DFT results

N₂O/Ru(0001) precovered with tmm at a density of 2.9 nm⁻², 1.02 nm² cell, tmm: trimethylenemethane
functional: optB88-vdW//rev-vdW-DF2
remark: the same calculation in rev-vdW-DF2 missed its lab check on clean surfaces
surface binding energy of the adsorbate, Eb (negative if bound): -1.05 eV

intermediate of the gas-phase ligand exchange Mo(CH2CHCH2)Cp(CO)2 + GeH4 → MoHCp(CO)2 + GeH3CH2CHCH2, singlet, Mo–C not yet broken, Mo–H already formed, no other reacting bond present
functional: r²SCAN-D4//ωB97X-D3(BJ)
remark: not checked against measurements
H − H(separated reactants) at 298 K: 89.2 kJ/mol